* the product complex of the gas-phase oxygen transfer IrCl3 + N2O → IrOCl3 + N2, triplet: ωB97X-D3(BJ) N–O distance (bond broken in the reaction) 5.75 Å, MBO of the N–O bond that breaks in the reaction 0.00, Ir-O internuclear distance for the bond formed in going from reactants to products 1.69 Å, MBO(Ir–O) for the bond formed during the reaction 1.83